Simulation summary

amorphous phase of InGaZnO4 (270 K/ps quench), O atom (bonded to 1 In, 1 Ga and 2 Zn; to 2 In and 2 Zn without the defect; 3.44 Å from the defect) at interstitial H (charge +1; as a hydroxyl; nearest metals Zn at 2.3 Å, In at 2.6 Å, Ga at 2.6 Å, Zn at 2.7 Å and In at 3.0 Å) / r²SCAN (remark: not checked against measurements; a learned potential made the glass; without the cell's charged background, about 0.2 eV higher per unit of positive charge; with the core hole its sign may differ) / initial-state O 1s core-level binding energy shift relative to the O average in the defect-free film: 0.41 eV / initial-state O 1s core-level binding energy shift relative to the same atom in the defect-free structure: 0.68 eV